Computed values

Within HSE06 hybrid DFT, rock salt ErSb [Fm3̄m] is found to have a undoped carriers of each sign (300 K) of 4.3e+20 per cm³, a undoped carriers of each sign (600 K) of 4.4e+20 per cm³ and a undoped carriers of each sign (900 K) of 4.7e+20 per cm³.

Hf₂RuPdSb₂ [I4̄2d] was studied in r2SCAN with spin–orbit coupling (remark: The undoped crystal's own electrons and holes change the coefficient by 10 μV/K or more up to 10¹⁸ per cm³ at 900 K, and the second set's often at heavier doping and lower temperature too. Those values hang on the gap, and on giving electrons and holes the same relaxation time. HSE06 gives these bands a gap of 1.12 eV), where its undoped carriers of each sign (600 K) equals 2e+16 per cm³ and its undoped carriers of each sign (900 K) equals 8.1e+17 per cm³.